Computed values

Compound	Symmetry	Functional	Remark	Bulk over shear modulus	Longitudinal sound speed [km/s]	Transverse sound speed [km/s]	Mean sound speed [km/s]	Debye temperature [K]	Minimum lattice thermal conductivity [W/(m K)]
VCsF4	P2/c	r2SCAN+U	-	1.60	4.08	2.39	2.65	309	0.76
CuMnCr4S8	F-43m	r²SCAN	metallic, and in good metals electrons carry most of the heat	2.68	5.97	2.98	3.34	382	0.98
Ti4InC2Te	P-6m2	r²SCAN	metallic, and in good metals electrons carry most of the heat	1.39	6.57	3.98	4.39	529	1.3
Bi4PtPd	P21/c	r2SCAN+rVV10	metallic, and in good metals electrons carry most of the heat	3.47	3.18	1.45	1.63	165	0.39
ErWC2	Pnma	r²SCAN	metallic, and in good metals electrons carry most of the heat	1.75	5.67	3.23	3.59	458	1.2
Zn2CuPdSr	Imm2	r²SCAN	metallic, and in good metals electrons carry most of the heat	4.77	3.66	1.48	1.68	186	0.51
Nb2CrS6	C2/m	r2SCAN+rVV10	metallic, and in good metals electrons carry most of the heat	1.78	4.20	2.38	2.65	291	0.68
Zr2Si2SeS	P4mm	r²SCAN	metallic, and in good metals electrons carry most of the heat	1.46	6.26	3.75	4.14	471	1.1
Zn5Sr4Ba	P4/mmm	r²SCAN	metallic, and in good metals electrons carry most of the heat	1.47	3.39	2.02	2.24	214	0.43
CuAg2PO4	P1	r²SCAN	-	3.65	4.21	1.89	2.13	271	0.81
Zn4AuPt2	Cmmm	r²SCAN	metallic, and in good metals electrons carry most of the heat	3.51	3.97	1.81	2.04	241	0.67
Hf5GaSn3	P63/mcm	r²SCAN	metallic, and in good metals electrons carry most of the heat	1.59	4.40	2.57	2.86	310	0.71
PtRhMg2	P4/mmm	r²SCAN	metallic, and in good metals electrons carry most of the heat	2.21	4.70	2.50	2.79	337	0.89
GaIrNb6	Pm-3	r²SCAN	metallic, and in good metals electrons carry most of the heat	2.19	5.73	3.05	3.41	394	0.99
Sn2Mg3Ba	C2/m	r²SCAN	metallic, and in good metals electrons carry most of the heat	1.55	4.08	2.40	2.66	259	0.53
LiGeTaO5	P21/c	r²SCAN	-	2.01	5.85	3.20	3.57	457	1.3